{"compound": "hydroxylated monoclinic ZrO2(-111) facet bearing 4.5 bridging OH groups per square nanometer", "system": "reaction O-H* + MoO2Cl2 → O-MoO2Cl* + HCl at a full inhibitor layer of acetylacetone (enol) (bound by Hacac + OH* → C5H7O2* + H2O; 3.0 per nm²), 1.33 nm² surface unit cell, gas-phase pressure of 10 Pa", "method": "transition-state theory on r²SCAN+rVV10", "remark": "not checked against measurements; with estimated vibrations", "Ea(from adsorbed state, 400 °C) in the Arrhenius rate law [eV]": 1.15, "log₁₀ of the Arrhenius prefactor for the surface reaction starting from the adsorbed state, in s⁻¹, at 400 °C": 13.2, "log10 of the surface reaction rate constant relative to the adsorbed state, k in s⁻¹, T = 400 °C": 4.6, "decadic logarithm of the reverse reaction rate constant, k in s⁻¹, at 400 °C": 5.6, "kB T² d ln k_des/dT for the gaseous product at 400 °C [eV]": 0.48, "log10 of the pre-exponential of the product desorption step in s⁻¹ at 400 °C": 15.2}
{"compound": "bare Pt(111)", "system": "reaction hexyne → C6H9* + H* (by C-H scission; hexyne = 3-hexyne), 1.07 nm² cell, gas at 10 Pa", "method": "transition-state theory on optB88-vdW//r²SCAN+rVV10", "remark": "r2SCAN+rVV10 missed its lab check on sticking probabilities; its electronic state is in doubt", "Ea(from adsorbed state, 250 °C) in the Arrhenius rate law [eV]": 0.89, "log10 of the surface reaction rate constant relative to the adsorbed state, k in s⁻¹, T = 250 °C": 4.1, "decadic logarithm of the reverse reaction rate constant, k in s⁻¹, at 250 °C": 5.3, "log10 of the reaction probability at 250 °C": 0.0}
{"compound": "methylated amorphous SiO2 with 2.8 × 10¹⁴ Si-CH3/cm² and 1.4 × 10¹⁴ OH/cm² (SiOCH model)", "system": "reaction C2F3O2* + H2 → CF3COOH + H* at a full inhibitor layer of CF3COOH (bound by CF3COOH + OH* → C2O2F3* + H2O; 0.7 per nm²), 1.45 nm² surface unit cell, gas-phase pressure of 10 Pa", "method": "transition-state theory on ωB97M-V//r²SCAN+rVV10", "remark": "r2SCAN+rVV10 missed its lab check on layers' densities and losses; one patch of a glass that a learned potential made; the slab may have a lower form", "Ea(from adsorbed state, 250 °C) in the Arrhenius rate law [eV]": 2.02, "log10 of the surface reaction rate constant relative to the adsorbed state, k in s⁻¹, T = 250 °C": -10.4, "decadic logarithm of the reverse reaction rate constant, k in s⁻¹, at 250 °C": 0.8, "log10 of the reaction probability at 250 °C": -22.4}
{"compound": "amorphous Al2O3 film surface with an areal OH density of 7.2/nm²", "system": "reaction O-H* + MoO2Cl2 → O-MoO2Cl* + HCl at a full inhibitor layer of (dimethylamino)trimethylsilane (bound by SiMe3(NMe2) + H* → SiC3H9* + C2H7N; 2.7 per nm²), 1.11 nm² surface unit cell, gas-phase pressure of 10 Pa", "method": "transition-state theory on optB88-vdW//r²SCAN+rVV10", "remark": "not checked against measurements; one patch of a glass that a learned potential made; the slab has a lower form; with estimated vibrations", "Ea(from adsorbed state, 400 °C) in the Arrhenius rate law [eV]": 0.70, "log10 of the surface reaction rate constant relative to the adsorbed state, k in s⁻¹, T = 400 °C": 6.5, "decadic logarithm of the reverse reaction rate constant, k in s⁻¹, at 400 °C": 12.1, "log10 of the reaction probability at 400 °C": -5.2}